DFT results

According to DFT-r2SCAN, interstitial B in monoclinic HfO2 [P21/c] (net spin 1 μB at charge -2 and 0 μB at charge -3, in a metastable form at charge -2) (remark: one charge is never the lowest (negative U); the host also self-traps holes; such values missed their lab check) has a 0 K emission peak width (FWHM) for capture of a VBM hole by the -3 charge state of 0.46 eV.

According to DFT-HSE06, B on C's site in 4H-SiC [P63mc] (on the quasi-cubic site of C, net spin 1 μB at charge 0 and 0 μB at charge -1) (remark: such values missed their lab check) has a spectral width of the emission at T = 0 K (e⁻ capture, initial q = 0) of 0.44 eV.